Computed values

- α-cristobalite SiO2(101) with 4.9 single silanols per nm², after adsorbing 1.2 HF per nm², 1.63 nm² cell: r²SCAN+rVV10 (remark: from a provisional projection) F-Si ICOHP (avg.), added F attached to 1 Si -8.84 eV, mean ICOBI per F–Si bond, added F with 1 Si neighbours 0.65